First-principles data

* PdCo3Fe4 in Cmmm, No. 65: PBE net spin moment 2.13 μB per atom
* V3HgLi2O8 in P-1, No. 2: PBE+U net spin moment 0.21 μB per atom
* FeGe2 in Fmmm, No. 69: PBEsol net spin moment 0.00 μB per atom
* AlFe2O4 spinel in Fd-3m, No. 227: LDA net spin moment 1.29 μB per atom
* L12 Pd3Mn: PBE net spin moment 1.15 μB per atom
* TaFeO4 in F222, No. 22, +0.8% uniaxial deformation along [100]: PBEsol net spin moment 0.00 μB per atom
* Ti4CrC5 in R-3m, -1.5% biaxial strain in the (0001) plane, other dimensions held: PBEsol net spin moment 0.03 μB per atom
* Pt3Fe in P4/mmm, No. 123, (001) biaxial strain, ε = +1.5%: PBE net spin moment 0.00 μB per atom; vs measured: unstrained Pt3Fe (disordered fcc, Fm-3m): saturation moment per atom = 1 μB (disordered by cold working, low temperature)
* PtNi2Co2Si3 in Pm, No. 6, using the Co2Ni2GeSi3 cell parameters: revPBE net spin moment 0.12 μB per atom
* Mn19Cr4B2C4 in Imm2, No. 44: PBE net spin moment 0.34 μB per atom
* Pt3VSe8 in P-3m1, No. 164, +2% uniaxial deformation along [1-100]: optB86b-vdW net spin moment 0.14 μB per atom
* α-Fe, ε = +2.4% along [001], all other strain components zero: PBEsol net spin moment 2.13 μB per atom; vs measured: unstrained Fe (bcc, Im-3m): saturation moment per atom = 2.2 μB (0 K)
* tetragonal FeBiO3, (001) biaxial strain, ε = +1.6%: mBJ net spin moment 0.00 μB per atom; vs measured: FeBiO3 (perovskite): saturation moment per atom = 0.01 μB (in a saturating field, 5 K, weak ferromagnetism of canted antiferromagnet, epitaxial film, SQUID magnetometry)
* LaFe2 in Fd-3m, spins alternating (001) planes: LDA net spin moment 0.00 μB per atom
* MnSb2F12, 2D sheet, -0.75% in-plane uniaxial strain perpendicular to the shortest lattice vector: r²SCAN+rVV10 net spin moment 0.33 μB per atom
* CrPS3 in C2/m, No. 12: HSE06 net spin moment 0.58 μB per atom
* Gd2LaAu4Al4 in Immm: PBE+U net spin moment 1.35 μB per atom
* Fe8NiCo3 in Pm-3m, No. 221: revPBE net spin moment 2.27 μB per atom
* ilmenite-type SnMnO3, (0001) biaxial strain, ε = -0.75%: r2SCAN net spin moment 0.00 μB per atom
* B20 MnSi in P2_13, No. 198: PBEsol net spin moment 0.46 μB per atom; vs measured: saturation moment per atom = 0.2 μB (below Curie temperature)
* IrCo2 in C2/c, -2.25% biaxial strain in the (001) plane: PBE (remark: doubtful) net spin moment 1.02 μB per atom
* W2NiLi2O8 in P-1, No. 2, (010) biaxial strain, ε = -0.5%: PBEsol net spin moment 0.15 μB per atom
* Ga3Ti2Hf3 in P6_3/mcm, No. 193, +1.6% (0001) biaxial strain, out-of-plane dimension fixed: r2SCAN net spin moment 0.21 μB per atom
* InZnFeCr in P4mm, No. 99, using the CrFeZnAl cell parameters: PBE+rVV10L net spin moment 1.12 μB per atom